Calculated properties

We ran r2SCAN on HSE06 geometries on interstitial N in α-quartz SiO2 (P3221) (charge 0, spin 1/2, about C1 symmetry, nucleus: Si with 3 O at 1.60 Å and 1 N at 1.74 Å, 2.56 Å from the atom with the most spin) and found that its Voronoi atomic spin population ρ is 0.008 electrons.

We ran PBEsol on HSE06 geometries on a vacancy on the P sublattice (V_P) in zinc-blende InP (F-43m) (charge +2, spin 1/2, about C3v symmetry, nucleus: P with 4 In at 2.51 to 2.59 Å, 2.51 Å from the atom with the most spin, mean of 3 alike) (remark: this charge is never the stable one) and found that its Voronoi atomic spin population ρ is 0.020 electrons.

We ran DD-PBE0 on HSE06 geometries on a Mn interstitial (Mn_i) in diamond cubic Si (Fd-3m) (charge 0, spin 3/2, about C3v symmetry, nucleus: Si with 4 Si at 2.32 to 2.38 Å and 1 Mn at 2.48 Å, 2.48 Å from the atom with the most spin) and found that its Voronoi atomic spin population ρ is 0.043 electrons.

When a vacancy–vacancy defect pair (V_C–V_Si) in 4H-SiC (P63mc) (4H polytype, charge -3, spin 1/2, on the hexagonal site of C and the quasi-cubic site of Si, about Cs symmetry, nucleus: Si with 4 C at 1.87 to 1.89 Å, 3.03 Å from the atom with the most spin) is calculated with r2SCAN on HSE06 geometries, the Voronoi atomic spin population ρ is 0.017 electrons.

When an O–O defect pair (O_N–O_i) in beta-Si3N4 (P63/m) (charge 0, spin 1/2, on the N site with 3 Si at a mean 1.73 Å, about Cs symmetry, nucleus: Si with 1 O at 1.64 Å and 3 N at 1.71 to 1.73 Å, part of the defect, 1.64 Å from the atom with the most spin) is calculated with r2SCAN on HSE06 geometries, the Voronoi atomic spin population ρ is -0.010 electrons.

When interstitial Co in monoclinic HfO2 (P21/c) (charge +1, spin 1, about Ci symmetry, nucleus: Hf with 7 O at 2.08 to 2.26 Å and 1 Co at 2.48 Å, 2.48 Å from the atom with the most spin, mean of 2 alike) is calculated with r2SCAN on HSE06 geometries, the Voronoi atomic spin population ρ is -0.023 electrons.